Computed values

formula; space group; case; method; result; measured
vanadium niobium phosphide VNbP2; P-3m1; -; PET-OMat-S (machine-learned potential); "Hill shear modulus 103.0 GPa; Young's modulus (Voigt–Reuss–Hill average) 253.9 GPa; elastic modulus C11 218.5 GPa; elastic modulus C12 87.10 GPa; elastic modulus C13 134.5 GPa; elastic modulus C33 337.5 GPa"; -
Au; Fm-3m; -0.75% uniaxial strain along [111]; MS0; "DOS within ~0.2 eV of E_F 0.280 states/eV per atom; ⟨v_F⟩ 13.53 10⁵ m/s; Drude plasma energy ħω_p averaged over directions 9.058 eV; ħω_p,ab 9.070 eV; c-axis Drude plasma frequency 9.034 eV; ρ_0λ averaged over transport directions 8.245 10⁻¹⁶ Ω m²"; unstrained Au (Fm-3m): plasma energy = 8.7 eV, plasma energy = 9 eV (approximate, Drude plasma energy), plasma energy = 9.1 eV (Drude model parameter)